Task: estimate the r2SCAN+rVV10 result for Mo2ZrSe2Te4 (P3m1).
Answer: formation energy -0.66 eV/atom